{"compound": "low-density a-InGaZnO4 model with ρ = 5.53 g·cm⁻³", "system": "O atom (neighbours Ga at 1.90 Å (which has 4 O), Zn at 1.95 Å (5 O), In at 2.07 Å (4 O); 2.65 Å from the defect) at an O vacancy holding one H (charge +1; as H on metal; the missing O was bonded to 4 In; nearest metals In at 2.2 Å, In at 2.3 Å, In at 2.5 Å, In at 2.5 Å and Ga at 3.5 Å)", "method": "r2SCAN", "remark": "not checked against measurements; a learned potential made the glass; without the cell's charged background, about 0.2 eV higher per unit of positive charge; with the core hole its sign may differ", "initial-state O 1s core-level binding energy shift relative to the O average in the defect-free film [eV]": 0.56, "initial-state chemical shift of the O 1s XPS binding energy from the same atom's defect-free value [eV]": 0.52}
{"compound": "indium gallium oxide (amorphous, 2 In per 1 Ga)", "system": "O atom (bonded to 2 In and 1 Ga; 3.77 Å from the defect) at an O vacancy holding one H (charge +1; as H on metal; the missing O was bonded to 2 In and 1 Ga; nearest metals Ga at 1.9 Å, In at 2.0 Å, In at 2.1 Å, Ga at 3.4 Å and In at 3.6 Å)", "method": "r2SCAN", "remark": "not checked against measurements; a learned potential made the glass; without the cell's charged background, about 0.2 eV higher per unit of positive charge; with the core hole its sign may differ", "initial-state O 1s core-level binding energy shift relative to the O average in the defect-free film [eV]": -0.15, "initial-state chemical shift of the O 1s XPS binding energy from the same atom's defect-free value [eV]": 0.00}
{"compound": "amorphous 1:1:2 indium-gallium-zinc oxide", "system": "O atom (bonded to 1 In and 2 Zn; 2.93 Å from the defect) at an O vacancy (charge +2; the missing O was bonded to 2 In and 2 Zn; nearest metals Zn at 2.1 Å, In at 2.1 Å, In at 2.5 Å, Zn at 2.7 Å and Zn at 3.3 Å)", "method": "r2SCAN", "remark": "not checked against measurements; a learned potential made the glass; without the cell's charged background, about 0.2 eV higher per unit of positive charge; with the core hole its sign may differ", "initial-state O 1s core-level binding energy shift relative to the O average in the defect-free film [eV]": -0.01, "initial-state chemical shift of the O 1s XPS binding energy from the same atom's defect-free value [eV]": 0.20}
{"compound": "amorphous 2:1:1 indium-gallium-zinc oxide", "system": "O atom (bonded to 1 In and 2 Ga; 3.80 Å from the defect) at interstitial H (charge -1; as a hydroxyl; nearest metals Zn at 2.1 Å, Zn at 2.3 Å, Ga at 2.3 Å, In at 2.7 Å and In at 3.0 Å)", "method": "r2SCAN", "remark": "not checked against measurements; a learned potential made the glass; it may ionize in a larger cell; metals trap two of the electrons, and in HSE06 such forms are almost never as stable as charge +1; without the cell's charged background, about 0.2 eV higher per unit of positive charge; with the core hole its sign may differ", "initial-state O 1s core-level binding energy shift relative to the O average in the defect-free film [eV]": -0.33, "initial-state chemical shift of the O 1s XPS binding energy from the same atom's defect-free value [eV]": -0.19}
{"compound": "amorphous 3:1:1 indium-gallium-zinc oxide", "system": "O atom (neighbours Ga at 1.80 Å (which has 4 O), Zn at 1.94 Å (4 O), In at 2.12 Å (5 O); 2.45 Å from the defect) at interstitial H (charge -1; as H on metal; nearest metals Ga at 1.6 Å, Ga at 2.1 Å, Ga at 3.1 Å, In at 3.2 Å and In at 3.2 Å)", "method": "r2SCAN", "remark": "not checked against measurements; a learned potential made the glass; usually not the lowest form at this charge; without the cell's charged background, about 0.2 eV higher per unit of positive charge; with the core hole its sign may differ", "initial-state O 1s core-level binding energy shift relative to the O average in the defect-free film [eV]": -0.52, "initial-state chemical shift of the O 1s XPS binding energy from the same atom's defect-free value [eV]": -0.96}
{"compound": "gallium zinc oxide (amorphous, 1 Ga per 5 Zn)", "system": "O atom (bonded to 1 Ga and 2 Zn; 3.81 Å from the defect) at interstitial H (charge +1; as a hydroxyl; nearest metals Zn at 2.4 Å, Zn at 2.4 Å, Zn at 2.6 Å, Zn at 2.8 Å and Zn at 2.8 Å)", "method": "r2SCAN", "remark": "not checked against measurements; a learned potential made the glass; includes a lasting rearrangement of the glass; without the cell's charged background, about 0.2 eV higher per unit of positive charge; with the core hole its sign may differ", "initial-state O 1s core-level binding energy shift relative to the O average in the defect-free film [eV]": 0.00, "initial-state chemical shift of the O 1s XPS binding energy from the same atom's defect-free value [eV]": 0.04}
{"compound": "indium zinc oxide (amorphous, 2 In per 1 Zn)", "system": "O atom (bonded to 3 In and 1 Zn; 3.62 Å from the defect) at an O vacancy holding one H (charge -1; as H on metal; the missing O was bonded to 3 In; nearest metals In at 1.5 Å, In at 2.1 Å, In at 2.4 Å, Zn at 2.4 Å and In at 3.6 Å)", "method": "r2SCAN", "remark": "not checked against measurements; a learned potential made the glass; it may ionize in a larger cell; metals trap two of the electrons, and in HSE06 such forms are almost never as stable as charge +1; includes a lasting rearrangement of the glass; without the cell's charged background, about 0.2 eV higher per unit of positive charge; with the core hole its sign may differ", "initial-state O 1s core-level binding energy shift relative to the O average in the defect-free film [eV]": 0.54, "initial-state chemical shift of the O 1s XPS binding energy from the same atom's defect-free value [eV]": -0.25}
{"compound": "indium zinc oxide (amorphous, 1 In per 2 Zn)", "system": "O atom (bonded to 2 In and 1 Zn; to 2 In and 2 Zn without the defect; 2.30 Å from the defect) at an O vacancy (charge +2; the missing O was bonded to 4 In; nearest metals In at 2.4 Å, In at 2.4 Å, In at 2.5 Å, In at 2.7 Å and Zn at 3.0 Å)", "method": "r2SCAN", "remark": "not checked against measurements; a learned potential made the glass; the structure isn't a minimum in HSE06; without the cell's charged background, about 0.2 eV higher per unit of positive charge; with the core hole its sign may differ", "initial-state O 1s core-level binding energy shift relative to the O average in the defect-free film [eV]": -0.05, "initial-state chemical shift of the O 1s XPS binding energy from the same atom's defect-free value [eV]": -0.17}
{"compound": "amorphous 1:4:1 indium-gallium-zinc oxide", "system": "O atom (bonded to 2 Ga and 1 Zn; 3.32 Å from the defect) at an O vacancy (charge 0; the missing O was bonded to 3 Ga; nearest metals Ga at 1.5 Å, Ga at 1.7 Å, Ga at 2.3 Å, Ga at 3.1 Å and Zn at 3.1 Å)", "method": "r2SCAN", "remark": "not checked against measurements; a learned potential made the glass; with the core hole its sign may differ", "initial-state O 1s core-level binding energy shift relative to the O average in the defect-free film [eV]": -0.01, "initial-state chemical shift of the O 1s XPS binding energy from the same atom's defect-free value [eV]": 0.03}
{"compound": "amorphous 1:3:6 indium-gallium-zinc oxide", "system": "O atom (bonded to 4 Zn; 2.95 Å from the defect) at an O vacancy holding one H (charge +1; as H on metal; the missing O was bonded to 1 Ga and 2 Zn; nearest metals Ga at 1.8 Å, Zn at 1.9 Å, Zn at 2.3 Å, Zn at 2.6 Å and Ga at 3.3 Å)", "method": "r2SCAN", "remark": "not checked against measurements; a learned potential made the glass; without the cell's charged background, about 0.2 eV higher per unit of positive charge; with the core hole its sign may differ", "initial-state O 1s core-level binding energy shift relative to the O average in the defect-free film [eV]": 0.04, "initial-state chemical shift of the O 1s XPS binding energy from the same atom's defect-free value [eV]": 0.46}
{"compound": "amorphous In-Ga oxide (In:Ga = 1:1)", "system": "O atom (bonded to 3 In; to 3 In and 1 Ga without the defect; 2.32 Å from the defect) at an O vacancy holding one H (charge +1; as H on metal; the missing O was bonded to 2 In and 2 Ga; nearest metals In at 2.2 Å, Ga at 2.4 Å, Ga at 2.4 Å, In at 2.8 Å and Ga at 3.4 Å)", "method": "r2SCAN", "remark": "not checked against measurements; a learned potential made the glass; without the cell's charged background, about 0.2 eV higher per unit of positive charge; with the core hole its sign may differ", "initial-state O 1s core-level binding energy shift relative to the O average in the defect-free film [eV]": 0.04, "initial-state chemical shift of the O 1s XPS binding energy from the same atom's defect-free value [eV]": -0.12}
{"compound": "gallium zinc oxide (amorphous, 1 Ga per 2 Zn)", "system": "O atom (bonded to 2 Ga and 1 Zn; 2.72 Å from the defect) at an O vacancy holding two H (charge +2; as one H on metal and a hydroxyl; the missing O was bonded to 1 Ga and 3 Zn; nearest metals Ga at 1.9 Å, Zn at 1.9 Å, Zn at 2.1 Å, Zn at 2.8 Å and Zn at 3.3 Å)", "method": "r2SCAN", "remark": "not checked against measurements; a learned potential made the glass; without the cell's charged background, about 0.2 eV higher per unit of positive charge; with the core hole its sign may differ", "initial-state O 1s core-level binding energy shift relative to the O average in the defect-free film [eV]": 0.18, "initial-state chemical shift of the O 1s XPS binding energy from the same atom's defect-free value [eV]": 0.10}
{"compound": "amorphous 2:1:2 indium-gallium-zinc oxide", "system": "O atom (bonded to 1 In, 2 Ga and 1 Zn; to 1 In and 2 Ga without the defect; 2.87 Å from the defect) at interstitial H (charge +1; as a hydroxyl; nearest metals Ga at 2.3 Å, Ga at 2.5 Å, Zn at 2.7 Å, Ga at 3.3 Å and In at 3.3 Å)", "method": "r2SCAN", "remark": "not checked against measurements; a learned potential made the glass; includes a lasting rearrangement of the glass; without the cell's charged background, about 0.2 eV higher per unit of positive charge; with the core hole its sign may differ", "initial-state O 1s core-level binding energy shift relative to the O average in the defect-free film [eV]": 0.06, "initial-state chemical shift of the O 1s XPS binding energy from the same atom's defect-free value [eV]": 0.45}
{"compound": "amorphous 1:1:4 indium-gallium-zinc oxide", "system": "O atom (bonded to 3 Zn; to 1 In and 3 Zn without the defect; 3.46 Å from the defect) at interstitial H (charge +1; as a hydroxyl; nearest metals Zn at 2.3 Å, Zn at 2.4 Å, Zn at 2.4 Å, In at 2.5 Å and Zn at 2.6 Å)", "method": "r2SCAN", "remark": "not checked against measurements; a learned potential made the glass; includes a lasting rearrangement of the glass; without the cell's charged background, about 0.2 eV higher per unit of positive charge; with the core hole its sign may differ", "initial-state O 1s core-level binding energy shift relative to the O average in the defect-free film [eV]": -0.16, "initial-state chemical shift of the O 1s XPS binding energy from the same atom's defect-free value [eV]": -0.03}
{"compound": "gallium zinc oxide (amorphous, 1 Ga per 1 Zn)", "system": "O atom (bonded to 1 Ga and 2 Zn; 2.93 Å from the defect) at an O vacancy holding two H (charge +2; as one H on metal and a hydroxyl; the missing O was bonded to 2 Ga and 2 Zn; nearest metals Ga at 1.8 Å, Zn at 2.6 Å, Zn at 2.9 Å, Ga at 3.0 Å and Zn at 3.1 Å)", "method": "r2SCAN", "remark": "not checked against measurements; a learned potential made the glass; without the cell's charged background, about 0.2 eV higher per unit of positive charge; with the core hole its sign may differ", "initial-state O 1s core-level binding energy shift relative to the O average in the defect-free film [eV]": 0.28, "initial-state chemical shift of the O 1s XPS binding energy from the same atom's defect-free value [eV]": 0.50}
{"compound": "Ga2O3 in the amorphous phase", "system": "O atom (bonded to 3 Ga; 2.57 Å from the defect) at an O vacancy holding one H (charge -1; as H on metal; the missing O was bonded to 3 Ga; nearest metals Ga at 1.6 Å, Ga at 1.9 Å, Ga at 2.4 Å, Ga at 3.2 Å and Ga at 3.5 Å)", "method": "r2SCAN", "remark": "not checked against measurements; a learned potential made the glass; metals trap two of the electrons, and in HSE06 such forms are almost never as stable as charge +1; without the cell's charged background, about 0.2 eV higher per unit of positive charge; with the core hole its sign may differ", "initial-state O 1s core-level binding energy shift relative to the O average in the defect-free film [eV]": -0.63, "initial-state chemical shift of the O 1s XPS binding energy from the same atom's defect-free value [eV]": -0.04}
{"compound": "amorphous In-Ga-Zn oxide (In:Ga:Zn = 2:1:3)", "system": "O atom (bonded to 1 In, 1 Ga and 1 Zn; 3.70 Å from the defect) at interstitial H (charge +1; as a hydroxyl; nearest metals Ga at 2.4 Å, In at 2.6 Å, In at 2.7 Å, In at 2.8 Å and In at 3.1 Å)", "method": "r2SCAN", "remark": "not checked against measurements; a learned potential made the glass; without the cell's charged background, about 0.2 eV higher per unit of positive charge; with the core hole its sign may differ", "initial-state O 1s core-level binding energy shift relative to the O average in the defect-free film [eV]": -0.08, "initial-state chemical shift of the O 1s XPS binding energy from the same atom's defect-free value [eV]": 0.19}
{"compound": "amorphous 1:3:2 indium-gallium-zinc oxide", "system": "O atom (bonded to 1 In, 1 Ga and 2 Zn; 3.79 Å from the defect) at an O vacancy holding two H (charge +2; as one H on metal and a hydroxyl; the missing O was bonded to 1 Ga and 3 Zn; nearest metals Ga at 1.7 Å, Zn at 2.1 Å, Zn at 2.2 Å, Zn at 2.7 Å and Ga at 3.0 Å)", "method": "r2SCAN", "remark": "not checked against measurements; a learned potential made the glass; includes a lasting rearrangement of the glass; without the cell's charged background, about 0.2 eV higher per unit of positive charge; with the core hole its sign may differ", "initial-state O 1s core-level binding energy shift relative to the O average in the defect-free film [eV]": -0.22, "initial-state chemical shift of the O 1s XPS binding energy from the same atom's defect-free value [eV]": -0.14}
{"compound": "amorphous 4:2:3 indium-gallium-zinc oxide", "system": "O atom (bonded to 2 In and 2 Ga; 2.43 Å from the defect) at an O vacancy holding two H (charge 0; as two H on metals; the missing O was bonded to 3 In and 1 Zn; nearest metals Zn at 2.1 Å, In at 2.2 Å, In at 2.3 Å, In at 2.5 Å and Zn at 3.1 Å)", "method": "r2SCAN", "remark": "not checked against measurements; a learned potential made the glass; with the core hole its sign may differ", "initial-state O 1s core-level binding energy shift relative to the O average in the defect-free film [eV]": -0.14, "initial-state chemical shift of the O 1s XPS binding energy from the same atom's defect-free value [eV]": 0.01}
{"compound": "amorphous In-Ga-Zn oxide (In:Ga:Zn = 4:1:1)", "system": "O atom (bonded to 2 In and 2 Zn; 2.76 Å from the defect) at interstitial H (charge -1; as a hydroxyl; nearest metals In at 2.5 Å, Zn at 2.6 Å, In at 2.7 Å, In at 2.7 Å and In at 3.0 Å)", "method": "r2SCAN", "remark": "not checked against measurements; a learned potential made the glass; it may ionize in a larger cell; metals trap two of the electrons, and in HSE06 such forms are almost never as stable as charge +1; without the cell's charged background, about 0.2 eV higher per unit of positive charge; with the core hole its sign may differ", "initial-state O 1s core-level binding energy shift relative to the O average in the defect-free film [eV]": -0.55, "initial-state chemical shift of the O 1s XPS binding energy from the same atom's defect-free value [eV]": -0.27}
{"compound": "gallium zinc oxide (amorphous, 5 Ga per 1 Zn)", "system": "O atom (bonded to 3 Ga and 1 Zn; to 2 Ga and 1 Zn without the defect; 3.55 Å from the defect) at interstitial H (charge -1; as a hydroxyl; nearest metals Ga at 2.3 Å, Ga at 2.4 Å, Ga at 2.4 Å, Ga at 2.9 Å and Ga at 3.0 Å)", "method": "r2SCAN", "remark": "not checked against measurements; a learned potential made the glass; metals trap two of the electrons, and in HSE06 such forms are almost never as stable as charge +1; without the cell's charged background, about 0.2 eV higher per unit of positive charge; with the core hole its sign may differ", "initial-state O 1s core-level binding energy shift relative to the O average in the defect-free film [eV]": 0.29, "initial-state chemical shift of the O 1s XPS binding energy from the same atom's defect-free value [eV]": 0.48}
{"compound": "amorphous In-Ga-Zn oxide (In:Ga:Zn = 2:2:1)", "system": "O atom (bonded to 2 In and 1 Ga; 2.54 Å from the defect) at interstitial H (charge -1; as H on metal; nearest metals In at 1.8 Å, In at 2.1 Å, Ga at 3.3 Å, Zn at 3.4 Å and In at 3.6 Å)", "method": "r2SCAN", "remark": "not checked against measurements; a learned potential made the glass; usually not the lowest form at this charge; without the cell's charged background, about 0.2 eV higher per unit of positive charge; with the core hole its sign may differ", "initial-state O 1s core-level binding energy shift relative to the O average in the defect-free film [eV]": -0.69, "initial-state chemical shift of the O 1s XPS binding energy from the same atom's defect-free value [eV]": -0.19}
{"compound": "indium gallium oxide (amorphous, 3 In per 1 Ga)", "system": "O atom (bonded to 4 In; 3.86 Å from the defect) at interstitial H (charge -1; as a hydroxyl; nearest metals In at 2.6 Å, In at 2.6 Å, In at 2.6 Å, In at 2.8 Å and In at 3.1 Å)", "method": "r2SCAN", "remark": "not checked against measurements; a learned potential made the glass; it may ionize in a larger cell; metals trap two of the electrons, and in HSE06 such forms are almost never as stable as charge +1; includes a lasting rearrangement of the glass; without the cell's charged background, about 0.2 eV higher per unit of positive charge; with the core hole its sign may differ", "initial-state O 1s core-level binding energy shift relative to the O average in the defect-free film [eV]": -0.24, "initial-state chemical shift of the O 1s XPS binding energy from the same atom's defect-free value [eV]": -0.49}
{"compound": "amorphous In-Ga-Zn oxide (In:Ga:Zn = 1:2:1)", "system": "O atom (bonded to 1 In and 2 Ga; to 1 In, 2 Ga and 1 Zn without the defect; 1.90 Å from the defect) at interstitial H (charge +1; as a hydroxyl; nearest metals Ga at 2.4 Å, In at 2.6 Å, In at 2.7 Å, In at 2.9 Å and In at 3.0 Å)", "method": "r2SCAN", "remark": "not checked against measurements; a learned potential made the glass; without the cell's charged background, about 0.2 eV higher per unit of positive charge; with the core hole its sign may differ", "initial-state O 1s core-level binding energy shift relative to the O average in the defect-free film [eV]": 0.06, "initial-state chemical shift of the O 1s XPS binding energy from the same atom's defect-free value [eV]": 0.00}
{"compound": "amorphous 5:1:3 indium-gallium-zinc oxide", "system": "O atom (bonded to 2 In and 2 Zn; 3.09 Å from the defect) at an O vacancy holding one H (charge -1; as H on metal; the missing O was bonded to 2 In, 1 Ga and 1 Zn; nearest metals Ga at 2.0 Å, In at 2.2 Å, In at 2.2 Å, Zn at 2.3 Å and In at 3.4 Å)", "method": "r2SCAN", "remark": "not checked against measurements; a learned potential made the glass; it may ionize in a larger cell; metals trap two of the electrons, and in HSE06 such forms are almost never as stable as charge +1; without the cell's charged background, about 0.2 eV higher per unit of positive charge; with the core hole its sign may differ", "initial-state O 1s core-level binding energy shift relative to the O average in the defect-free film [eV]": -0.10, "initial-state chemical shift of the O 1s XPS binding energy from the same atom's defect-free value [eV]": 0.08}
{"compound": "indium zinc oxide (amorphous, 1 In per 1 Zn)", "system": "O atom (bonded to 4 In; 2.89 Å from the defect) at an O vacancy holding one H (charge +1; as H on metal; the missing O was bonded to 1 In and 3 Zn; nearest metals Zn at 1.7 Å, In at 2.2 Å, Zn at 2.4 Å, Zn at 2.5 Å and In at 3.3 Å)", "method": "r2SCAN", "remark": "not checked against measurements; a learned potential made the glass; without the cell's charged background, about 0.2 eV higher per unit of positive charge; with the core hole its sign may differ", "initial-state O 1s core-level binding energy shift relative to the O average in the defect-free film [eV]": -0.17, "initial-state chemical shift of the O 1s XPS binding energy from the same atom's defect-free value [eV]": -0.01}
{"compound": "amorphous 3:1:2 indium-gallium-zinc oxide", "system": "O atom (bonded to 2 In and 2 Zn; to 1 In and 2 Zn without the defect; 2.87 Å from the defect) at an O vacancy (charge +2; the missing O was bonded to 1 In, 1 Ga and 2 Zn; nearest metals Zn at 2.3 Å, In at 2.7 Å, Zn at 2.7 Å, Ga at 2.9 Å and Ga at 3.3 Å)", "method": "r2SCAN", "remark": "not checked against measurements; a learned potential made the glass; without the cell's charged background, about 0.2 eV higher per unit of positive charge; with the core hole its sign may differ", "initial-state O 1s core-level binding energy shift relative to the O average in the defect-free film [eV]": -0.60, "initial-state chemical shift of the O 1s XPS binding energy from the same atom's defect-free value [eV]": 0.16}
{"compound": "amorphous 10:1:1 indium-gallium-zinc oxide", "system": "O atom (bonded to 3 In; to 4 In without the defect; 3.59 Å from the defect) at an O vacancy (charge 0; the missing O was bonded to 3 In; nearest metals In at 1.3 Å, In at 1.9 Å, In at 2.5 Å, In at 3.6 Å and In at 3.6 Å)", "method": "r2SCAN", "remark": "not checked against measurements; a learned potential made the glass; includes a lasting rearrangement of the glass; with the core hole its sign may differ", "initial-state O 1s core-level binding energy shift relative to the O average in the defect-free film [eV]": -0.60, "initial-state chemical shift of the O 1s XPS binding energy from the same atom's defect-free value [eV]": -0.41}